Simulation summary

compound & system & functional & remark & result \\
\hline
near-interfacial O_i defect in an a-SiO2/a-InGaZnO4 stack & at a depth of 3.0 Å in amorphous InGaZnO4 from interface 2, bonded to 1 In + 1 O for q = +1 and to 3 In for q = -2 & HISS & one site in one model; the glass itself may hold the carrier; includes a wider rearrangement of the stack; not converged with the cell's size; its depth differs with its charge; the same calculation in HSE06 missed its lab check & (0/-2) charge transition level above the VBM of amorphous InGaZnO4 2.82 eV \\
N_O + F near the interface of amorphous Al2O3 on amorphous InGaZnO4 & 0.2 Å deep in a-InGaZnO4, measured from interface 1 & HISS & one site in one model; one charge is only metastable; the glass itself may hold the carrier; includes a wider rearrangement of the stack; the same calculation in HSE06 missed its lab check & (+1/0) charge transition level above the VBM of amorphous InGaZnO4 3.79 eV \\